Simulation summary

* α-cristobalite SiO2(101) with 4.9 single silanols per nm², reaction O-Zr(NMe2)(OH)2* + H2O → O-Zr(OH)3* + HNMe2 (co-reactant's ligand exchange; following O-H* + Zr(NMe2)4 → O-Zr(NMe2)3* + HNMe2 and then O-Zr(NMe2)3* + H2O → O-Zr(NMe2)2(OH)* + HNMe2 and then O-Zr(NMe2)2(OH)* + H2O → O-Zr(NMe2)(OH)2* + HNMe2; the grafted Zr is bonded to one O and one OH of the surface), 1.63 nm² cell: HSE06-D3(BJ)//r2SCAN+rVV10 E_LUMO − E_vac of the slab after reaction, with any gaseous byproduct removed -1.15 eV
* Si(100)-(2×1):H (one H per dimer atom), reaction Si-H* + LaCp3 → Si-La(C5H5)2* + CpH (ligand exchange on a hydrogen-ended surface), 1.18 nm² surface cell: HSE06-D3(BJ)//r2SCAN+rVV10 (remark: its k-points omit Γ, so the gap may be too wide) E_LUMO − E_vac of the slab after reaction, with any gaseous byproduct removed -2.71 eV
* hydroxylated Al2O3(0001) of the α phase, with 15.3 bridging OH groups per nm², reaction O-H* + TaF5 → O-TaF4* + HF (first ligand exchange), 1.37 nm² surface cell: HSE06-D3(BJ)//r2SCAN+rVV10 E_LUMO − E_vac of the slab after reaction, with any gaseous byproduct removed -1.45 eV
* Ge(111) with a single hydrogen atom chemisorbed on each first-layer germanium atom, etch step (*Ge)SiI3 + H2O(g) → *GeH + SiI3(OH)(g) (H2O breaking the last Si-Ge back bond), 1.25 nm² supercell: HSE06-D3(BJ)//r2SCAN+rVV10 (remark: its k-points omit Γ, so the gap may be too wide) vacuum-referenced energy of the slab's lowest unoccupied state after reaction and desorption of any volatile product -3.05 eV
* β-Si3N4(0001) with 6.0 F and 6.0 NH per nm², etch step (*N)SiF3 + H(g) → *N• + SiHF3(g) (H• breaking the last Si-N back bond, from the Si side; once the site has reacted with 2 HF), 1.50 nm² cell: r2SCAN+rVV10 (remark: one edge is a state of the slab's back) vacuum-referenced energy of the slab's lowest unoccupied state after reaction and desorption of any volatile product -5.05 eV